- Au4Ag3Pd5 (P-4m2), (112) surface: r²SCAN work function 4.94 eV
- rutile PtO2 (P42/mnm), (210) surface: r²SCAN work function 6.69 eV
- Al2ZnHf (P4/mmm), (111) surface: r²SCAN work function 4.53 eV
- Hg2Li (P6222), (11-21) surface: r²SCAN work function 3.90 eV
- AlReSi (P4/nmm), (001) surface: r²SCAN work function 3.16 eV
- TaB (I41/amd), (112) surface: r²SCAN work function 4.35 eV [experimental value: TaB (Cmcm): work function = 2.9 eV]
- Mo2SiAs (P-6m2), (11-20) surface: r²SCAN work function 4.46 eV
- Sc2SiBSe (P63/mmc), (10-12) surface: r²SCAN work function 3.51 eV